1. wurtzite ZnO (space group P63mc), Sb on Zn's site, charge +2, spin 1/2, about C3v symmetry, nucleus: Zn with 4 O at 1.93 to 2.08 Å, 3.35 Å from the atom with the most spin, mean of 6 alike: DFT-HSE06 (remark: this charge is never the stable one) quadrupole coupling eQVzz/h of ⁶⁷Zn 22.2 MHz, field-gradient asymmetry η 0.28, net spin on the atom (in its Voronoi cell) 0.005 electrons, net p spin on the atom (in its PAW sphere) 0.001 electrons, net d spin on the atom (in its PAW sphere) 0.001 electrons